DFT results

Ag2GaBO4 (I-4) | r2SCAN | elastic constant C44: 33.55 GPa | Poisson's ratio (Hill average): 0.400 | longitudinal speed of sound in a polycrystal: 5.469 km/s | transverse speed of sound in a polycrystal: 2.236 km/s | elastic Debye temperature: 335.9 K
SrAg2GeSi (I4mm) | PET-OMat-S (machine-learned potential) | elastic constant C44: 41.35 GPa | Poisson's ratio (Hill average): 0.265 | longitudinal speed of sound in a polycrystal: 4.169 km/s | transverse speed of sound in a polycrystal: 2.359 km/s | elastic Debye temperature: 281.9 K
RhPt2Zn4 (I4/mmm) | PET-OMAD-S (machine-learned potential) (remark: doubtful: it relaxed to a cell whose proportions differ from the given one's by over 8%) | elastic constant C44: 95.23 GPa | Poisson's ratio (Hill average): 0.322
NaGeSb (P6_3mc) | PBEsol | elastic constant C44: 12.97 GPa | Poisson's ratio (Hill average): 0.258 | longitudinal speed of sound in a polycrystal: 3.461 km/s | transverse speed of sound in a polycrystal: 1.977 km/s | elastic Debye temperature: 216.9 K
Mg2SeI2 (P-3m1) | SevenNet-l3i5+D3(BJ) (machine-learned potential) | elastic constant C44: 3.24 GPa | Poisson's ratio (Hill average): 0.299
Cu8Al (I4/mmm) | PET-OMat-S (machine-learned potential) | elastic constant C44: 76.88 GPa | Poisson's ratio (Hill average): 0.339 | longitudinal speed of sound in a polycrystal: 4.980 km/s | transverse speed of sound in a polycrystal: 2.458 km/s | elastic Debye temperature: 358.2 K
Ga2Se2Te (I4_1md) | r2SCAN | elastic constant C44: 19.59 GPa | Poisson's ratio (Hill average): 0.213 | longitudinal speed of sound in a polycrystal: 3.223 km/s | transverse speed of sound in a polycrystal: 1.947 km/s | elastic Debye temperature: 208.3 K
TiSi3C4 (P3m1) | MACE-MPA-0 (machine-learned potential) | elastic constant C44: 57.58 GPa | Poisson's ratio (Hill average): 0.295
AgBi2SbTe4 (I4/mmm) | MACE-MPA-0 (machine-learned potential) | elastic constant C44: 6.71 GPa | highest zone-centre vibration of the computed cell: 103.3 cm⁻¹ | Poisson's ratio (Hill average): 0.341 | longitudinal speed of sound in a polycrystal: 2.795 km/s | transverse speed of sound in a polycrystal: 1.372 km/s | elastic Debye temperature: 144.3 K
Cs3Rb2CuSb2 (R-3m) | BLYP | elastic constant C44: 3.81 GPa | Poisson's ratio (Hill average): 0.307 | longitudinal speed of sound in a polycrystal: 2.253 km/s | transverse speed of sound in a polycrystal: 1.188 km/s | elastic Debye temperature: 110.0 K
IrIn5 (I4/mcm) | PET-OMat-S (machine-learned potential) | elastic constant C44: 24.12 GPa | Poisson's ratio (Hill average): 0.303 | longitudinal speed of sound in a polycrystal: 3.385 km/s | transverse speed of sound in a polycrystal: 1.798 km/s | elastic Debye temperature: 209.7 K
CdSb2 (P-3m1) | PET-MAD-S 1.6 (machine-learned potential) | elastic constant C44: 22.15 GPa | Poisson's ratio (Hill average): 0.302 | longitudinal speed of sound in a polycrystal: 3.117 km/s | transverse speed of sound in a polycrystal: 1.660 km/s | elastic Debye temperature: 181.8 K
YCu4Al2 (I4/mmm) | PET-OMat-S (machine-learned potential) | elastic constant C44: 50.05 GPa | Poisson's ratio (Hill average): 0.278 | longitudinal speed of sound in a polycrystal: 5.348 km/s | transverse speed of sound in a polycrystal: 2.967 km/s | elastic Debye temperature: 398.9 K
Fe5Co4 (I4/mmm) | EAM (force field) | elastic constant C44: 128.0 GPa | Poisson's ratio (Hill average): 0.333 | longitudinal speed of sound in a polycrystal: 5.779 km/s | transverse speed of sound in a polycrystal: 2.890 km/s | elastic Debye temperature: 429.0 K
copper aluminium ditelluride (CuAlTe2) (P3m1) | PET-OMat-S (machine-learned potential) | elastic constant C44: 15.75 GPa | Poisson's ratio (Hill average): 0.321 | longitudinal speed of sound in a polycrystal: 3.752 km/s | transverse speed of sound in a polycrystal: 1.927 km/s | elastic Debye temperature: 211.1 K [measured: CuAlTe2 (chalcopyrite, I-42d): Debye temperature 303 K]
SrAg2Zn (R-3m) | PET-OMat-S (machine-learned potential) | elastic constant C44: 12.62 GPa | Poisson's ratio (Hill average): 0.313 | longitudinal speed of sound in a polycrystal: 3.211 km/s | transverse speed of sound in a polycrystal: 1.675 km/s | elastic Debye temperature: 191.2 K